- VCrBr6, sheet: PBEsol (remark: doubtful: it includes the strain energy of another functional's geometry) energy of mixing from CrBr3 and VBr3 as such sheets 10.54 meV/atom